DFT results

- Ru (space group P63/mmc), H-N pair (interstitial H and interstitial N), 96-site supercell, 2.42 Å apart, sharing 3 host neighbours, H beside 6 Ru, N beside 6 Ru: RPBE on rescaled r2SCAN geometries (remark: not checked against measurements) binding energy (positive for attraction) -0.109 eV